{"compound": "GdPd9Ga2", "space_group": "I41/amd", "method": "PBE+U", "ΔHf [eV per atom]": -0.54}
{"compound": "monoclinic ordered Sn1.5Ge0.5SiN4", "space_group": "Pm, monoclinic", "system": "+2% biaxial strain in the (100) plane, other dimensions held", "method": "DFT (LDA)", "effective mass of electrons [mₑ]": 0.23}
{"compound": "InBi", "space_group": "P4/nmm", "method": "PBE+D3(BJ)", "DOS within ~0.4 eV of EF [states/eV per atom]": 0.342}
{"compound": "triclinic HFeO2", "space_group": "P-1, triclinic", "system": "at 6 GPa", "method": "DFT-PBEsol", "net magnetization [μ_B/atom]": 0.00}
{"compound": "monoclinic WGeSi", "space_group": "Cm, monoclinic", "system": "+2% biaxial strain in the (001) plane", "method": "DFT-PBE", "V/N [Å3/atom]": 15.0}
{"compound": "monoclinic ZrNb3", "space_group": "P2/m, monoclinic", "method": "MACE-MPA-0 (machine-learned potential)", "remark": "without LO-TO splitting", "highest Γ-point phonon frequency [cm⁻¹]": 156}
{"compound": "tetragonal WSeO6", "space_group": "P4/mmm, tetragonal", "method": "DFT-PBE", "remark": "doubtful: it includes the strain energy of another functional's geometry", "ΔHf [eV per atom]": -0.96}
{"compound": "monoclinic InGaS3", "space_group": "C2/m, monoclinic", "system": "+1% biaxial strain in the (001) plane, other dimensions held", "method": "rev-vdW-DF2", "remark": "doubtful", "direction-averaged hole mass mh (harmonic mean) [mₑ]": 1.106}